DFT results

With DFT (r2SCAN), we obtain for LiGaTe2 (P-4m2, no. 115) a crystal density of 4.646 g/cm3, a mean distance to the closest neighbouring atom of 2.667 Å, a lattice parameter a of 4.262 Å, a c of 6.531 Å and an average of the 4 shortest interatomic distances from the Te site of 2.685 Å.

Calculations on Mg2ZrO4 (Pbam, no. 55) with DFT-PBEsol yield a bulk modulus B0 of 141 GPa.

With DFT (r2SCAN), we obtain for Ag3TiAl4 (P4/mmm, no. 123) (using the Ag3CoAl4 cell parameters) a DOS within ~0.2 eV of EF of 0.257 states/eV per atom.

With AM05, we obtain for ScBiSbInO6 (R3, no. 146) (pressurized to 2 GPa) a computed band gap of 2.9 eV.

With GW (G0W0@r2SCAN), we obtain for BaSr2Sb2 (P-3m1, no. 164) a computed band gap of 1.2 eV.

Calculations on palmierite-type Ba3Nb2O8 (-2.4% biaxial strain parallel to (0001)) with DFT-PBEsol (remark: without LO-TO splitting) yield an ω_max(Γ) of 852 cm^-1.

Calculations on ZnBeSe2 (I-42d, no. 122) (+4.5% shear, axes [110] and [001]) with DFT (r2SCAN) yield an E(ε) − E(0) of 6.710 meV atom⁻¹ and a shearing stress of 2.415 GPa.

With hybrid DFT (HSE06), we obtain for Cs2NaRhCl6 (Fm-3m, no. 225) a computed band gap of 3.1 eV.